First-principles data

| Compound | Symmetry | Method | Calculated electronic band gap [eV] |
|---|---|---|---|
| BaSi | Cmcm | r2SCAN+rVV10 | 0.00 |
| ZrBi3Ge6O18 | P3 | r²SCAN | 0.61 |
| CdZn2O3 | Cc | HSE | 1.73 |
| Y4GeTe3 | Cmmm | r2SCAN+rVV10 | 0.00 |